formula & method & remark & result \\
\hline
elementary step CH3C(CH2)C(CH2)(CH3)O* + O* → CH3C(CH2)(O)C(CH2)CH2* + OH* on Ru(10-11) & harmonic transition-state theory on r2SCAN+rVV10//rev-vdW-DF2 & the same calculation in rev-vdW-DF2 missed its lab check on barriers & log10 of the site-normalized forward rate constant in s⁻¹ at unit coverages, 200 °C -0.9; log10 of the site-normalized forward rate constant in s⁻¹ at unit coverages, 300 °C 1.6; log10 of the site-normalized forward rate constant in s⁻¹ at unit coverages, 400 °C 3.3; log10 of the reverse reaction rate per site in s⁻¹ at unit coverages and 300 °C 1.3 \\
CHCHO(ads) → HCO(ads) + CH(ads) on Mo(111) & harmonic transition-state theory on rev-vdW-DF2 & this method missed its lab check on barriers & log10 k_fwd (s⁻¹) at 200 °C 6.0; log10 k_fwd (s⁻¹) at 300 °C 7.1; log10 k_fwd (s⁻¹) at 400 °C 8.0; log10 of the reverse reaction rate per site in s⁻¹ at unit coverages and 300 °C 9.0 \\